{"compound": "RuTi", "space_group": "Pm-3m", "system": "vacancy-assisted K migration, substitutional on the Ru site, paired with a Ru vacancy, chemical potentials limited by the elemental phases or spontaneous vacancy formation, competing compounds neglected", "method": "optB86b-vdW on r2SCAN geometries", "remark": "the same calculation in r2SCAN missed its lab check; diffusion in real samples may be far faster", "activation energy of diffusion with equilibrium vacancies (Ru-rich) [eV]": 6.10, "activation energy of diffusion with equilibrium vacancies (Ti-rich) [eV]": 4.57}
{"compound": "Co on Si's site near the interface of pseudomorphic Si0.75Ge0.25 on Si(001)", "system": "d = 2.1 Å from interface 1 into Si0.75Ge0.25, NN: 4 Si", "method": "HISS", "remark": "one site in one model", "transition level above valence band of Si0.75Ge0.25 (0/-1) [eV]": 0.41, "transition level above valence band of Si0.75Ge0.25 (-1/-2) [eV]": 0.80}
{"compound": "Ta4N5", "space_group": "I4/m", "system": "Zr migration by the interstitial mechanism", "method": "r²SCAN", "Bader charge of Zr (in the lowest state) [e]": 2.17, "magnetic moment of Zr (in the lowest state) [μB]": 0, "relaxation volume (in the lowest state) [Å³]": 11.0, "shortest Zr-N distance (in the lowest state) [Å]": 2.17}
{"compound": "an O vacancy near the interface of SiO2 on the polar faces of 4H-SiC", "system": "3.5 Å into the amorphous SiO2 from interface 1, the Si face, (0001), of 4H-SiC against SiO2, total charge 0, reaction: Si-Si + HF → Si-F + H-Si", "method": "RPBE + transition-state theory with a kT/h prefactor", "remark": "one path at one site in one model; only one step of a longer route, starting from an intermediate; not checked against measurements", "log10 of the zero-point-corrected forward rate per second (at 125 °C)": 4.8, "log10 of the zero-point-corrected forward rate per second (at 400 °C)": 8.3, "log10 of the zero-point-corrected reverse rate per second (at 125 °C)": -21.9, "log10 of the zero-point-corrected reverse rate per second (at 400 °C)": -7.4}
{"compound": "bilayer of ZrSSe (Se-Zr-S from the bottom) on ZrSSe (S-Zr-Se from the bottom) sliding from AbC AcB to AbC BaC stacking", "system": "stacking sequence read from the bottom up, capital letters denote anions", "method": "r2SCAN+rVV10", "remark": "not checked against measurements", "energy of a shear domain wall (Frenkel-Kontorova model) [eV/nm]": 0.662, "energy of a tensile domain wall (Frenkel-Kontorova model) [eV/nm]": 1.046, "width of a tensile domain wall (Frenkel-Kontorova model) [nm]": 7.16}
{"compound": "tetragonal MoSi2(110) ∥ 3C-SiC(111) (Si-terminated) coincidence interface with P on an Mo site", "system": "1 solute per 0.71 nm², 4:9 surface unit cell match, twist angle 0.1°, SiC strain -2% and -2.3%", "method": "GGA-PBEsol", "remark": "not checked against measurements; an idealized interface, with no sites tried inside the SiC", "segregation energy from a substitutional site in bulk MoSi2 (negative if bound) (most stable site) [eV]": -2.91}
{"compound": "Ge(111), with one H on each top Ge atom", "system": "etch step Br2(g) → Br (on a further Ge) + Br (on the site's own Ge), with the surface's Ge-Ge and Ge-Ge (the named bond) parted (the first reaction of Br2 near the Ge-Ge back bond of (*Ge)2GeBr2; once the site has reacted with 1 HBr), 1.25 nm² cell", "method": "r2SCAN+rVV10", "remark": "not checked against measurements", "adsorption energy before reaction (negative if bound) [eV]": -0.48, "reaction energy (from the separated reactants to the product) [eV]": -0.12}
{"compound": "luzonite-type Ga0.75Al0.25As", "system": "Mn-for-Al substitution, ordered structure, atoms exchanged with the bulk elements", "method": "HSE", "remark": "not converged with the cell's size; a hybrid suits this metal reservoir poorly; not checked against measurements", "formation energy with Fermi level at valence band top (charge 0) [eV]": 1.12}
{"compound": "clean GaAs(110) slab", "system": "surface Ga atom (bonded to 3 As, and to C of the adsorbate; 0.5 Å below the adsorbate-free surface's top heavy atom) beside intact adsorbed CO, surface coverage 0.74 nm⁻²", "method": "HSE06 ΔSCF on r2SCAN+rVV10 geometries", "remark": "its lab check passed, but had no case like this", "core-level Ga 2p3/2 binding-energy shift (relative to the substrate's own line) [eV]": 0.31}
{"compound": "c-boron nitride", "system": "pair made of a C-for-N substitution and a S-for-N substitution, q = +1, S = 1/2, approximate Cs symmetry", "method": "DD-PBE0 on HSE06 geometries", "net spin on all the B atoms [electrons]": 0.22, "net spin on all the C atoms [electrons]": 0.35, "net spin on all the N atoms [electrons]": 0.34, "net spin on all the S atoms [electrons]": 0.09}
{"compound": "reconstructed F-terminated amorphous Al2O3", "system": "one impact of a neutral 25 eV Ar atom, normal incidence aimed 1.32 Å from F and 1.45 Å from Al, these being 0.7 Å above and 0.5 Å below the top respectively, slab at 0 K, at F_max on the projectile", "method": "HSE06 on r2SCAN geometries", "remark": "not checked against measurements; one trajectory, not a mean; a learned potential made the glass", "potential energy (relative to the slab at rest and the projectile far away) [eV]": 8.08}
{"compound": "amorphous In-Zn oxide (In:Zn = 1:5)", "system": "O atom (bonded to 1 In and 3 Zn at 1.95 to 2.22 Å), defect-free, quenched sample 3", "method": "LAK on r2SCAN geometries", "remark": "such values missed their lab check; a learned potential made the glass", "quadrupole coupling C_Q of ¹⁷O [MHz]": -2.01}
{"compound": "non-crystalline Ga-Zn oxide of metal composition Ga:Zn = 5:1", "system": "O atom (bonded to 2 Ga and 1 Zn; 3.49 Å from the defect) at an O vacancy (charge 0; the missing O was bonded to 2 Ga and 1 Zn; nearest metals Ga at 1.2 Å, Ga at 1.6 Å, Zn at 2.5 Å, Ga at 3.1 Å and Ga at 3.3 Å)", "method": "HSE06 on r2SCAN geometries", "remark": "such values missed their lab check; a learned potential made the glass", "quadrupole coupling C_Q of ¹⁷O [MHz]": 5.81}
{"compound": "substitutional fluorine impurity (F_O) in amorphous In-Ga-Zn-O of composition In:Ga:Zn = 3:2:1", "system": "on a threefold-coordinated O site with Ga (1.86, 1.95 Å) and In (2.15 Å) neighbors in the pristine host", "method": "HSE06 (relaxed in HSE06)", "remark": "a learned potential made the glass; not checked against measurements; one site in one model; a lower form exists; includes a lasting rearrangement of the glass", "Fermi level, counted upwards from the conduction band minimum, at which the ion takes two electrons and parts into a neutral O vacancy and a distant ion (charge +1) [eV]": 0.87}
{"compound": "gas-phase reaction Hf(CH3O)(MeCp)2(CH3) + HOSiH2OSiH2OH → Hf(OSiH2OSiH2OH)(MeCp)2(CH3) + CH3OH", "system": "path: proton relay through the neighboring OH; second reactant: a molecular model of a pair of neighbouring silanols; surface modeled: silica", "method": "ωB97M-V//ωB97X-D3(BJ)", "remark": "not checked against measurements; the direct proton transfer may be lower", "activation enthalpy at 298 K (from separated reactants, singlet path) [kJ/mol]": -10.7}
{"compound": "ordered Hf0.5Zr0.5O2", "space_group": "Pc", "system": "pair made of a Ta-for-Hf substitution and a H interstitial defect, polar orthorhombic phase, Hf and Zr in alternate (001) planes, charge -1, spin 1/2, about C1 symmetry, nucleus: Hf with 7 O at 2.09 to 2.33 Å and 1 H at 2.44 Å, 3.43 Å from the atom with the most spin", "method": "PBEsol on HSE06 geometries", "net spin on the atom (in its Voronoi cell) [electrons]": 0.043}
{"compound": "O vacancy in a stack of amorphous Al2O3 sandwiched between TiN(001) electrodes", "system": "at interface 1, 2.2 Å away from the last atomic plane of the electrode, bonded to 3×Al and 1×Ti, 8.6×10¹³ cm⁻²", "method": "r²SCAN", "remark": "one site in one model; includes a wider rearrangement of the stack; not checked against measurements", "scavenging energy to move this site's O into the electrode (negative if favourable) (on an inner site of the electrode's N, which is pushed towards the interface or into it) [eV]": 6.38}
{"compound": "wurtzite aluminum nitride", "space_group": "P6_3mc", "system": "pair made of a Hf-for-Al substitution and a Zn-for-Al substitution, charge -1, spin 1/2, about Cs symmetry, nucleus: N with 4 Al at 1.87 to 1.90 Å, 3.66 Å from the atom with the most spin, mean of 2 alike", "method": "r2SCAN on HSE06 geometries", "net spin on the atom (in its Voronoi cell) [electrons]": 0.037}
{"compound": "MoOCl4 on the (110) surface of molybdenum precovered with 5.3 CO species per nm²", "system": "supercell area of 1.12 nm²", "method": "rev-vdW-DF2", "remark": "a pose with a barely broken bond is lower; an adsorbed state may be short-lived; it may split as it lands", "shortest bond from adsorbate Mo to surface Mo [Å]": 2.54, "shortest bond from adsorbate Cl to surface Mo [Å]": 2.58, "shortest bond from adsorbate O to surface Mo [Å]": 2.11, "longest Mo-Cl bond length within the adsorbate [Å]": 2.51, "Mo-O bond length within the adsorbate [Å]": 2.12}
{"compound": "reaction Ru(acac)3* → Ru(acac)2* + acac* on Al-terminated RuAl(100) precovered with 2.5 CH3 per nm²", "system": "1.61 nm² cell, acac: acetylacetonate", "method": "harmonic transition-state theory on optB88-vdW//rev-vdW-DF2", "remark": "the same calculation in rev-vdW-DF2 missed its lab check on clean surfaces' barriers; any barrier to entering the layer is left out; DFT didn't follow the whole path; may be too fast, as any rise to the separated fragments isn't counted", "log10 of the reaction probability per collision from the gas (300 °C, if the layer doesn't block it)": 0.0}
{"compound": "orthorhombic antipolar HfO2 (space group No. 61, Pbca) containing lanthanum on 6.25% of its cation sites and charge-balancing oxygen vacancies on 1.56% of its O sites", "system": "ε_xx = ε_yy = +3% referred to the polar phase's (001) plane, this phase's own lowest-energy orientation, one SQS realization, Hf30La2O63", "method": "HSE06 on r2SCAN+rVV10 geometries", "remark": "not checked against measurements", "energy relative to the polar Pca21 film [meV per formula unit]": -8.8}
{"compound": "clean NiSi(010) (Pnma setting, b the shortest axis)", "system": "C atom (bonded to O and Ni, and to Si of the surface) of intact adsorbed Ni(CO)4, surface coverage 0.89 nm⁻²", "method": "RPBE ΔSCF on r2SCAN+rVV10 geometries", "remark": "not checked against measurements; the thin slab distorts; the surface is metastable, as it has a lower form; partly dissociated, with a bond stretched by over 18%; at best metastable, as a reacted form is lower", "core-level C 1s binding-energy shift (relative to C bonded to O and Ni in gaseous Ni(CO)4, after adding the adsorbate-free surface's work function) [eV]": -3.66}
{"compound": "unmodified platinum (111)", "system": "ordered monolayer of the carboxylic acid C7HF5O2 (R-COOH → RCOO* + ½ H2, R = pentafluorophenyl)", "method": "optB88-vdW on rev-vdW-DF2 geometries", "remark": "not checked against measurements; a small difference, which magnifies errors", "reaction energy per added molecule (on going from 3.00 to 3.75 per nm², negative if favourable) [eV]": -1.9, "reaction energy per added molecule (on going from 3.75 to 4.28 per nm², negative if favourable) [eV]": -1.5}
{"compound": "α-gallium nitride", "system": "pair made of an Al-for-Ga substitution and a Fe-for-Ga substitution, net spin moment: 5 μB for charge 0, 4 μB for charge -1", "method": "r²SCAN", "remark": "one charge would lose its carrier to a band; such barriers missed their lab check, and real ones can be far lower", "classical capture barrier from the configuration-coordinate curves (electron capture at charge 0) [eV]": 0.17, "Marcus capture barrier (electron capture at charge 0) [eV]": 0.17, "classical capture barrier from the configuration-coordinate curves (hole capture at charge -1) [eV]": 2.13, "Marcus capture barrier (hole capture at charge -1) [eV]": 2.17}
{"compound": "vapor-phase ligand metathesis of TaHBr4 with SiH4 giving TaH2Br3 and SiH3Br", "method": "transition-state theory with Eckart tunneling on CCSD(T)//ωB97X-D3(BJ)", "remark": "not checked against measurements; its basis overbinds saddles with such heavy atoms, so the barrier is probably too low", "log10 of the rate constant in cm³ molecule⁻¹ s⁻¹ (100 °C, high-pressure limit)": -25.4, "log10 of the rate constant in cm³ molecule⁻¹ s⁻¹ (200 °C, high-pressure limit)": -22.9, "log10 of the rate constant in cm³ molecule⁻¹ s⁻¹ (300 °C, high-pressure limit)": -21.2, "log10 of the rate constant in cm³ molecule⁻¹ s⁻¹ (400 °C, high-pressure limit)": -20.0}
{"compound": "oxygen transfer to the surface (WO2Cl2* → WOCl2* + O*) on tetragonal WSi2(112) with Si termination and an initial Si adatom density of 14.5 nm⁻²", "system": "supercell area of 1.24 nm²", "method": "harmonic transition-state theory on optB88-vdW//rev-vdW-DF2", "remark": "the same calculation in rev-vdW-DF2 missed its lab check on clean surfaces' barriers; the surface itself rearranges; the saddle has no imaginary mode on a rigid slab; the search may have missed a lower arrangement of the layer; the saddle is mainly another motion than the bond's breaking; may be too fast, as any rise to the separated fragments isn't counted", "log10 of the forward rate constant in s⁻¹ (200 °C)": 1.4, "log10 of the forward rate constant in s⁻¹ (300 °C)": 3.3, "log10 of the forward rate constant in s⁻¹ (400 °C)": 4.6}
{"compound": "clean InAs(110)", "system": "reaction PH2C(CH3)3(g) → PHC(CH3)3* + H* (dissociative adsorption; PHC(CH3)3 goes to the In atom and H to the As atom) at two bonded surface atoms (bare In and bare As), 1.57 nm² cell", "method": "rev-vdW-DF2//r2SCAN+rVV10", "remark": "r2SCAN+rVV10 missed its lab check on barriers", "activation barrier (from the adsorbed state) [eV]": 1.43, "transition-state energy (relative to the separated reactants) [eV]": 0.52, "reverse barrier [eV]": 0.93}
{"compound": "O_i near the interfaces of the ZrO2/SiO2/Si(001) stack", "system": "1.5 Å into the amorphous SiO2 from interface 3, the second interface of SiO2 with ZrO2, bonded to 1 O + 1 Si at charge 0, bonded to 2 Si at charge -2, Fermi level at the VBM of Si, against O2 molecules", "method": "HISS", "remark": "one site in one model; not checked against measurements", "formation energy (charge 0) [eV]": 0.92}
{"compound": "(CH3)2NNH2* dissociation to CH3N(CH2)NH2* and H* on Rh(111) with 1.9 preadsorbed methylcyclopentadienyl groups per nm²", "system": "supercell area of 1.57 nm²", "method": "rev-vdW-DF2", "remark": "this method missed its lab check on clean surfaces' barriers; any barrier to entering the layer is left out", "energy of the transition state relative to the gas-phase reactant [eV]": -0.55}
{"compound": "tungsten (W)", "space_group": "Im-3m", "system": "Hf_W at the 1/2⟨111⟩ screw dislocation, b = 1/2⟨111⟩, line direction ⟨111⟩, defect spacing of 8.2 Å along the line", "method": "GGA-PBEsol", "remark": "the same calculation in r2SCAN missed its lab check", "binding energy to the dislocation (positive if they attract) [eV]": 0.08}
{"compound": "hydroxylated m-ZrO2(-111) surface with terminal OH, bridging OH and H2O coverages of 2.3, 2.3 and 2.3 nm⁻²", "system": "Ga atom (in C2H6Ga; bonded to 2 C, and to 2 O of the surface) of the adsorbed product of the step O-H* + GaMe3 → O-GaMe2* + CH4, surface coverage 0.75 nm⁻²", "method": "r2SCAN+rVV10", "remark": "the product may have lower forms", "shortest bond length Ga-C [Å]": 1.95, "longest bond length Ga-C [Å]": 1.96, "shortest bond length Ga-O (to the surface) [Å]": 1.93, "longest bond length Ga-O (to the surface) [Å]": 1.99, "height above the adsorbate-free surface's top heavy atom [Å]": 1.1}
{"compound": "amorphous InGaZnO4 with a surface OH density of 6.9 nm⁻²", "system": "band of the bend of OH bonded to Al and Zn (the lower in wavenumber of 2 such; one mode per cell) at the reacting site after the step O-AlCl2* + H2O → O-AlCl(OH)* + HCl (earlier: AlCl3 monomer binds at O-H and loses Cl as HCl), 1.2 nm² surface cell", "method": "rev-vdW-DF2", "remark": "such values missed their lab check in r2SCAN+rVV10; one small patch, and a learned potential made the glass; the product may have lower forms", "harmonic wavenumber [cm-1]": 473}